Computed values

compound & system & theory & remark & result \\
\hline
clean C54 TiSi₂(001) surface & B atom (in B2H6; bonded to 3 H, and to Si and Ti of the surface) of reacted B2H6 (rearranged), areal coverage of 0.64 per square nanometer & r2SCAN+rVV10 & the thin slab distorts; the surface is metastable, as it has a lower form; other products may be lower & minimum B–H bond length 1.20 Å; maximum B–H bond length 1.33 Å; B–Si(surf) bond length 2.05 Å; B–Ti(surf) bond length 2.71 Å; height above the topmost non-hydrogen atom of the adsorbate-free surface 1.9 Å \\
amorphous Si3N4 with 4.3 NH2 and 4.3 NH per nm² & B atom (in B2H6; bonded to 4 H) of reacted B2H6 (rearranged), coverage 0.86 per nm² & r2SCAN+rVV10 & one small patch, and a learned potential made the glass; the surface is metastable, as it has a lower form; other products may be lower & minimum B–H bond length 1.20 Å; maximum B–H bond length 1.32 Å; height above the topmost non-hydrogen atom of the adsorbate-free surface 1.1 Å \\
bare monoclinic ZrO2(-111) & B atom (in B2H6; bonded to 4 H, and to Zr of the surface) of reacted B2H6 (rearranged), coverage 0.75 per nm² & r2SCAN+rVV10 & other products may be lower & minimum B–H bond length 1.19 Å; maximum B–H bond length 1.28 Å; B–Zr(surf) bond length 2.71 Å; height above the topmost non-hydrogen atom of the adsorbate-free surface 1.3 Å \\